Computed values

According to r²SCAN+rVV10, GaSnTaO6 (space group P21/c) has a calculated band gap of 3.47 eV.

According to r²SCAN+U, MnMoF5 (space group C2/c) (remark: the magnetic order is undecided) has a largest atomic moment of 4.16 μB, a magnetisation of 0.23 T and a lead of parallel spins over the best other order of -7 meV per magnetic atom.

At the DFT-r2SCAN level, CaY2ZrO6 (space group R3) shows a formation energy of -3.69 eV per atom.

According to DFT-r2SCAN, CaAg4O3 (space group Ima2) has a density of 7.04 g/cm³, an energy above competing phases of 15 meV/atom and a cohesive energy of 3.68 eV/atom.

According to r²SCAN+U, by a search for non-collinear orders, Sr2Cu3O5 (space group Immm) has a net moment with spins free to turn of 0.00 μB per formula unit.

At the DFT-r2SCAN level, SrCu2O3 (space group I41/amd) shows a largest atomic moment of 0.58 μB, a magnetisation of 0.00 T and a lead of parallel spins over the best other order of -41 meV per magnetic atom.

According to DFT-r2SCAN, V5CrGa3N3 (space group P3m1) has a volume of 11.9 Å³ per atom.

According to the learned potential PET-MAD, at its own relaxed structure and not DFT's, Zn2MoSiN4 (space group Cmmm) has a volume in a learned potential, at its own relaxed structure of 11.78 Å³ per atom, a formation energy in a learned potential, at its own relaxed structures of -0.506 eV per atom and an energy above rivals in a learned potential, at its own relaxed structures of 200 meV per atom.

At the r²SCAN+rVV10 level, Bi2IrTe5 (space group C2/m) shows a formation energy of -0.24 eV per atom.

According to DFT-r2SCAN, Li2PdH2 (space group I4/mmm) has a density of 4.15 g/cm³, an energy above competing phases of -26 meV/atom, a cohesive energy of 2.85 eV/atom and a states at Fermi level of 0.07 per eV per atom.

According to r²SCAN+rVV10, CuRuO5 (space group Cmcm) has a volume of 11.2 Å³ per atom.

According to r²SCAN+rVV10, Sn2GeO4 (space group P21) has a formation energy of -1.62 eV per atom.

At the r²SCAN+U level, WBO4 (space group I41/amd) shows a largest atomic moment of 0.49 μB, a magnetisation of 0.00 T and a lead of parallel spins over the best other order of -43 meV per magnetic atom.

At the r²SCAN+U level, VMoO3 (space group R-3) shows a formation energy of -2.22 eV per atom.

At the DFT-r2SCAN level, Ti7B3 (space group C2/m) shows a volume of 13.4 Å³ per atom.

At the DFT-r2SCAN level, Ag5(BF4)2F4(1 1 0) surface (space group P-1) shows a surface energy of 0.26 J/m².